monoclinic (P21/c) ZrO2 with Ge on 6.25% of the cation sites and uncompensated vacancies on 1.56% of the O sites, stress-free, one quasi-random Zr30Ge2O63 cell / PBEsol (remark: not checked against measurements) / shortest edge of the pseudocubic cell: 5.118 Å / middle edge of the pseudocubic cell: 5.195 Å / longest edge of the pseudocubic cell: 5.308 Å
the reaction cyclo[C(CH)CHCHCHCH]* + O* → cyclo[C(C)CHCHCHCH]* + OH* on Ir(211) / harmonic transition-state theory on r2SCAN+rVV10//rev-vdW-DF2 (remark: the same calculation in rev-vdW-DF2 missed its lab check on barriers) / log10 of the forward rate constant in s⁻¹ (200 °C, per site at unit coverages): -0.6 / log10 of the forward rate constant in s⁻¹ (300 °C, per site at unit coverages): 1.8 / log10 of the forward rate constant in s⁻¹ (400 °C, per site at unit coverages): 3.5 / log10 of the backward rate constant in s⁻¹ (300 °C, per site at unit coverages): -1.3
non-crystalline SiO2 with 4.1 surface OH groups per square nanometer, dicarbonyl(cyclopentadienyl)(ethyl)ruthenium adsorbed on a full inhibitor layer of (dimethylamino)trimethylsilane (bound by SiMe3(NMe2) + H* → SiC3H9* + C2H7N; 2.8 per nm²), supercell area of 1.45 nm² / ωB97M-V//r2SCAN+rVV10 (remark: not checked against measurements; one patch of a glass that a learned potential made; the slab has a lower form) / molecular adsorption energy (negative if bound): -0.71 eV
IGZO [P2/m, No. 10], substitutional Tc on the Ga site, with its cations ordered, net spin 3 μB at charge +1 and 4 μB at charge 0 / r²SCAN (remark: one charge would lose its carrier to a band; such energies were too low in their lab check) / vertical photoionization energy (electron release from charge 0): 1.08 eV / vertical emission energy if radiative (hole capture at charge 0): 0.72 eV
F on O's site in amorphous Ga-Zn oxide (Ga:Zn = 1:2), at an O site originally bonded to Zn at 1.95 Å, Zn at 1.97 Å, Zn at 2.00 Å, Zn at 2.02 Å, Fermi level at the conduction band minimum, against ½F2 and ½O2 / r²SCAN (remark: a learned potential made the glass; not checked against measurements; one site in one model) / formation energy (charge +1): -0.90 eV
the gas-phase reaction MgI2 + H2O → MgI(OH) + HI / CCSD(T)//PBE0-D3(BJ) (remark: not checked against measurements) / reaction enthalpy at 298 K: 73.4 kJ/mol
aqueous-phase oxidation of Si(SiH3)2(OH)-SiH3 (a model cluster for silicon) by ClO⁻ at the Si-Si bond, 3 extra explicit H2O, [etchant] = 1 M, multistep oxidation pathway / ωB97M-V/SMD//B3LYP-D4 (remark: this method missed its lab check) / electronic energy of the reactant complex relative to the separated reactants: -46.3 kJ/mol / electronic energy of the first transition state relative to the separated reactants (Si-O forms): -37.2 kJ/mol / electronic energy of the intermediate relative to the separated reactants (with the bond whole): -44.8 kJ/mol / electronic energy of the second transition state relative to the separated reactants (Si-O forms, Si-Si breaks and O-Cl breaks): -30.9 kJ/mol / electronic energy of the product complex relative to the separated reactants: -558.5 kJ/mol
Ti_Rh in RhSi(011) (structure type MnP, Si termination, depth 3.3 Å), cell edges b₀ < a₀ < c₀ / rev-vdW-DF2 / height of Ti above the clean surface's top atoms: -3.13 Å / displacement of Ti from the lattice site: 0.22 Å / distance from Ti to the nearest Si: 2.55 Å / distance from Ti to the nearest Rh: 2.67 Å / Bader charge of Ti: 1.28 e / largest displacement of a host atom: 0.25 Å
gaseous Ir(acnac)3, acnac: 4-methylamino-3-penten-2-onato / PBE0-D3(BJ) / dipole moment: 2.65 D / HOMO energy: -4.93 eV / computed HOMO-LUMO gap: 4.29 eV / zero-point energy: 1222.8 kJ/mol / standard entropy at 298 K: 759 J/(mol K) / harmonic wavenumber of the strongest infrared band: 1577 cm-1
gas-phase dissociative ionization e⁻ + HfCl(OMe) → Hf(OMe) + Cl⁺ + 2 e⁻ / PBE0-D3(BJ)//ωB97X-D3(BJ) (remark: not checked against measurements; the spin-orbit correction may lower a closed shell slightly too much) / thermochemical threshold energy at 0 K: 18.09 eV
clean (100) surface of tungsten, one impact of a neutral 15 eV He atom, incident along the normal, on a line that passes 1.16 Å from W at the top and 1.63 Å from W at the top, slab at 0 K / r²SCAN (remark: not checked against measurements; one trajectory, not a mean; too near zero to tell its sign) / lasting energy change (of the relaxed slab and whatever left it, at rest, over the untouched slab and the free projectile): 0.00 eV
the reaction CH3C(C)OH* → CH2C(C)OH* + H* on Cu(111) / RPBE//rev-vdW-DF2 / activation barrier from the adsorbed reactant: 1.97 eV
gaseous Mo(NtBu)2F2, name: bis(tert-butylimido)difluoromolybdenum / ωB97M-V//ωB97X-D3(BJ) (remark: not checked against measurements) / vertical ionization energy: 8.95 eV / adiabatic ionization energy: 8.23 eV / vertical electron affinity: 0.22 eV / adiabatic electron affinity: 1.30 eV / anion vertical detachment energy: 2.01 eV
bare Ru(0001) substrate, ordered monolayer of the phosphonic acid C8H19O3P (R-PO(OH)2 → RPO3H* + ½ H2, R = octyl), 3.17 molecules/nm², 1 per cell / rev-vdW-DF2 (remark: this kind of calculation missed its lab check; such tilts were far too large) / tilt of the tails from the surface normal: 54 degrees
wz-GaN with a cation-site Lu concentration of 16.7%, (0001) epitaxial film, biaxial strain of 0%, alloy modelled by one Ga40Lu8N48 SQS, spatially uniform P reversal passing through hexagonal BN-like layers / r²SCAN (remark: not checked against measurements) / switching barrier: 450.5 meV per formula unit / energy of the reversed state relative to the start, with the dopants left in place: 1.5 meV per formula unit / spontaneous polarization (half the charge switched along c): 122.8 μC/cm²
SiH3 adsorbed on Ni/Si-terminated NiSi(111) precovered with 0.6 iPr-dad per nm², 1.54 nm² cell, iPr-dad: 1,4-diisopropyl-1,4-diazabutadiene / rev-vdW-DF2 (remark: this method missed its lab check on clean surfaces) / formation energy (against SiH4(g) and H2(g)): -0.92 eV
the reaction HCl* → Cl* + H* on Mo(110) / harmonic transition-state theory on r2SCAN+rVV10//rev-vdW-DF2 (remark: the same calculation in rev-vdW-DF2 missed its lab check on barriers; probably too high; no saddle, as the path falls straight to the products) / log10 of the forward rate constant in s⁻¹ (200 °C): 11.5 / log10 of the forward rate constant in s⁻¹ (300 °C): 11.9 / log10 of the forward rate constant in s⁻¹ (400 °C): 12.1 / log10 of the backward rate constant in s⁻¹ (300 °C, per site at unit coverages): -9.9 / log10 of the reaction probability per collision from the gas (300 °C): 0.0
alpha-gallium nitride, H interstitial adjacent to a N vacancy (H_i–V_N), μ_tot(q = +2) = 0 μB, μ_tot(q = +1) = 1 μB / DD-r2SCAN (remark: one charge is never the lowest (negative U)) / transition level above valence band (+2/+1): 2.73 eV / transition level below conduction band (+2/+1): 0.96 eV
silicon (001)-2x1 passivated with chlorine except at the sites involved, reaction SiHCl3(g) → SiCl3* + H* (dissociative adsorption) at the two atoms of one dimer (bare Si and bare Si), simulation cell of area 2.36 nm² / transition-state theory on HSE06-D3(BJ)//r2SCAN+rVV10 with a ωB97M-V cluster correction (remark: r2SCAN+rVV10 missed its lab check on barriers) / log10 of the rate constant of crossing the barrier in s⁻¹ (from the adsorbed state, 800 °C): 8.0 / log10 of the rate constant of crossing the barrier in s⁻¹ (from the adsorbed state, 1000 °C): 8.6
amorphous indium gallium zinc oxide with an atomic ratio of In:Ga:Zn = 1:1:2, Zn atom (bonded to 3 O; 3.41 Å from the defect) at interstitial H (charge -1; as H on metal; nearest metals Ga at 1.7 Å, In at 1.9 Å, Zn at 2.7 Å, In at 3.1 Å and Zn at 3.2 Å) / LAK on r2SCAN geometries (remark: such values missed their lab check; a learned potential made the glass; usually not the lowest form at this charge) / quadrupole coupling C_Q of ⁶⁷Zn: 42.6 MHz
rhombohedrally stacked 3L-InSe in the AbbA BccB CaaC configuration, site letters run upward, cations lowercase and anions uppercase, doped between two symmetric gate electrodes, Fermi statistics at 300 K, nuclei fixed / rev-vdW-DF2 (remark: not checked against measurements; rough if the carriers fill a light pocket) / Fermi level minus the valence band maximum with 3×10¹³ holes per cm²: 14 meV / Fermi level minus the valence band maximum with 1×10¹³ holes per cm²: 50 meV / Fermi level minus the valence band maximum with 0.3×10¹³ holes per cm²: 83 meV / Fermi level minus the conduction band minimum with 0.3×10¹³ electrons per cm²: 66 meV / Fermi level minus the conduction band minimum with 1×10¹³ electrons per cm²: 145 meV / Fermi level minus the conduction band minimum with 3×10¹³ electrons per cm²: 406 meV
clean TiN (100) facet, reaction [CH3S]* + Ru(tmm)(CO)3 → [CH3S]Ru(tmm)(CO)2* + CO (Ru(tmm)(CO)3 = tricarbonyl(trimethylenemethane)ruthenium) at a full inhibitor layer of methanethiol (bound by MeSH → CH3S* + ½ H2; 6.2 per nm²), less one molecule per cell,, 1.78 nm² periodic slab, gas held at 10 Pa / transition-state theory on r2SCAN+rVV10 (remark: not checked against measurements; an unconfirmed saddle; with estimated vibrations) / Arrhenius activation energy of the reaction from the adsorbed state (250 °C): 1.77 eV / log10 of the prefactor of the reaction from the adsorbed state in s⁻¹ (250 °C): 11.3 / log10 of the rate constant of the reaction from the adsorbed state in s⁻¹ (250 °C): -5.8 / log10 of the reverse rate constant in s⁻¹ (250 °C): 11.1 / log10 of the reaction probability per collision (250 °C): -21.0
gas-phase dissociation La(iPr-fmd)2⁻ → La(iPr-fmd)⁻ + iPr-fmd, iPr-fmd: N,N'-diisopropylformamidinato / ωB97M-V//ωB97X-D3(BJ) (remark: not checked against measurements) / dissociation energy at 0 K: 4.66 eV
gaseous trimethylarsine (AsMe3), C atom (bonded to 3 H and As; one of 3 alike), isolated-molecule calculation / RPBE ΔSCF on r2SCAN+rVV10 geometries (remark: its lab check passed, but lacked some of these elements) / core-level C 1s binding energy (from the vacuum level, calibrated to one measured line): 290.03 eV / core-level C 1s binding-energy shift (relative to C bonded to 4 H in gaseous CH4): -0.81 eV
6-atom copper cluster supported on fluorinated α-Al2O3(0001) at a bridging fluorine coverage of 15.3 nm⁻², most stable structure located, not reacted with the substrate / PBEsol (remark: the same calculation in r2SCAN+rVV10 missed its lab check; the program warned about an electronic state) / energy to detach one atom as an isolated adatom: 3.14 eV
tantalum nitride [Fm-3m], random substitution of nitrogen by oxygen, c = 5.8/100 per lattice site, or 12% relative to N sites only / r2SCAN on PBEsol geometries (remark: the perfect host distorts too; many defects may have changed form on relaxing; a cell changed shape, which a film might not allow; not fully relaxed) / density of states at the Fermi level: 0.28 states/(eV atom)
one Mo atom on free-standing monolayer 1H-MoS2 with Re in place of one Mo / r2SCAN+rVV10 (remark: this method missed its lab check; a lower state that displaces an atom of the sheet isn't counted) / binding energy (at its deepest site, against the free atom, positive if bound): 2.75 eV / energy relative to bulk Mo (at its deepest site): 3.24 eV / energy relative to an adatom on the pristine sheet (at its deepest site): -1.57 eV
elementary step *SiI + *H → *HI + *Si on the Si-terminated (011) surface of PtSi (b < a < c setting) / rev-vdW-DF2 (remark: not checked against measurements) / reaction energy (each species adsorbed separately): 1.72 eV
aqueous oxidation of the Si-Si bond of SiH2(OH)-SiH2BH3⁻ (a cluster model of boron-doped silicon) by peracetic acid, 3 extra explicit H2O, [etchant] = 1 M, multistep oxidation pathway / PBE0-D3(BJ)/SMD//B3LYP-D4 (remark: this method missed its lab check) / Gibbs energy barrier at 25 °C (largest rise from the reactants or any minimum reached first): 89.9 kJ/mol / log10 of the Eyring rate per bond in s⁻¹ (25 °C, 1 mol/L of etchant): -2.9
diamond-cubic germanium, Sn on a lattice site adjacent to B on a lattice site (Sn_Ge–B_Ge), at the measured lattice, charge -1, atom: B with 3 Ge at 2.12 Å and 1 Sn at 2.30 Å, part of the defect / PBEsol ΔSCF on r2SCAN geometries (remark: such values missed their lab check, which had only other elements; one k-point can split like atoms by about 0.3 eV) / core-level B 1s binding-energy shift (relative to B on Ge's site at charge -1): -0.15 eV
the aqueous cleavage of the As-O bond of As(OH)2-OAs(OH)2 (a cluster model of the native oxide of a III-V compound of As) by H2O2 (keeping its O-O bond), 3 further explicit waters, etchant at 1 mol/L, direct path with no adduct / r2SCAN-D4/SMD//B3LYP-D4 (remark: this method missed its lab check; a lower path may exist) / Gibbs energy barrier at 25 °C (largest rise from the reactants or any minimum reached first): 62.7 kJ/mol / log10 of the Eyring rate per bond in s⁻¹ (25 °C, 1 mol/L of etchant): 1.8
amorphous HfO2 with 6.7 OH per nm², reaction BuPO3H2 → O2P(OH)Bu* + H* (by O-H scission; BuPO3H2 = butylphosphonic acid), 1.19 nm² cell, gas at 10 Pa / transition-state theory on ωB97M-V//r2SCAN+rVV10 (remark: r2SCAN+rVV10 missed its lab check on sticking probabilities; a lower path may exist; one patch of a glass that a learned potential made; the product can fall back, so it assumes a further step that takes 1 s; with estimated vibrations) / log10 of the net rate per site in s⁻¹, ignoring competing reactions (150 °C): -0.2 / log10 of the net rate per site in s⁻¹, ignoring competing reactions (250 °C): -0.4 / log10 of the net rate per site in s⁻¹, ignoring competing reactions (350 °C): -0.6 / log10 of the net rate per site in s⁻¹, ignoring competing reactions (450 °C): -2.3